Computed values

| Crystal | System | Functional | Remark | Mean height above the valence-band top of the Zr d level resonant with the conduction band [eV] | Bottom of the Zr d level in the conduction band, measured from the valence band maximum [eV] | Energy above the valence band edge of the top of the Zr d level in the conduction band [eV] | Fractional occupation of the Zr d level in the conduction band [%] | Degree of localisation on Zr of the Zr d level in the conduction band [%] |
|---|---|---|---|---|---|---|---|---|
| Pmc21 MgZnO2 doped with 2.6×10^21 cm^-3 Zr on Mg sites (12.5% substitution) | ordered-alloy crystal, periodically repeated neutral dopant, fixed undoped r2SCAN cell, mirror-only (m) site, no spin–orbit coupling | HSE06 on r2SCAN geometries | not checked against measurements; the host is distorted throughout the cell; another form is close in energy, and other methods may prefer it | 7.11 | 6.18 | 8.75 | 0.0 | 49 |